Simulation summary

CaCd2As2 (P-3m1) by AFQMC on cohesion (with the RPA's size correction) => atomisation energy per atom calculated with AFQMC 2.61 eV/atom, fraction of the cohesive energy due to electron correlation 49 %
LaYMn4Si4 (P4/mmm) by r²SCAN => V/N 18 Å^3/atom
SmFe2Al (Pmma), (001) surface by r²SCAN => E_vac − E_F 3.4 eV
Mn6CoRu (P4/mmm) by r²SCAN => max. atomic moment 3.64 μ_B, magnetic polarization J 0.97 T, abs((N_↑ − N_↓)/(N_↑ + N_↓)) at E_F 24 %